α-cristobalite SiO2(101) with 4.9 single silanols per nm², band of the bend of CH bonded to two C and Hf (mixed with the C-C stretch of CH bonded to two C and Hf; the 4th highest in wavenumber of 6 such; 2 modes per cell) at the reacting site after the step O-Hf(C5H5)(NMe2)2* → O-HfH(C5H5)(NMe2)* + MeN=CH2 (earlier: HfCp(NMe2)3 binds at O-H and loses NMe2 as HNMe2), 1.6 nm² cell
functional: r2SCAN+rVV10
remark: not checked against measurements; the product may have lower forms
surface-normal component of the infrared intensity per cell: 1.7 km/mol

Si (001) (2×1 phase, H-capped elsewhere), band of the Ge-H stretch of GeH bonded to Ge and two Si (one mode per cell) at the reacting site after the step H2O(g) → OH* + H* (at the two atoms of one dimer (bare Ge and bare Ge)), 2.4 nm² cell
functional: GGA-PBEsol
remark: not checked against measurements; the product may have lower forms; rough, from few k-points
sum of the two in-plane components of the infrared intensity per cell: 44 km/mol

(0001) face of beta-Si3N4 carrying 6.0 NH2 sites and 6.0 NH sites per nm², band of the N-H stretch of weakly hydrogen-bonded NH bonded to Hf and Si (one mode per cell) at the reacting site after the step N-H* + Hf(NMe2)4 → N-Hf(NMe2)3* + HNMe2, 1.5 nm² cell
functional: GGA-PBEsol
remark: not checked against measurements; the product may have lower forms; rough, from few k-points
sum of the two in-plane components of the infrared intensity per cell: 110 km/mol

AlN(10-10) with all Al on-top sites singly occupied by NH2 and all N on-top sites by H, band of the C-H stretch of CH3 bonded to N (the 3rd highest in wavenumber of 3 such; one mode per cell) at the reacting site after the step N-H* + Hf(NMe2)4 → N-Hf(NMe2)3* + HNMe2, 0.9 nm² cell
functional: r2SCAN+rVV10
remark: not checked against measurements; noisy force constants; the product may have lower forms
surface-normal component of the infrared intensity per cell: 2.3 km/mol

H-terminated Ge(100)-(2×1) (one H per dimer atom), band of the twist of CH2 bonded to C and N (3 modes per cell) at the reacting site after the step Ge-H* + Hf(NEtMe)4 → Ge-Hf(NEtMe)3* + HNEtMe, 1.3 nm² cell
functional: GGA-PBEsol
remark: not checked against measurements; the product may have lower forms
surface-normal component of the infrared intensity per cell: 0.0 km/mol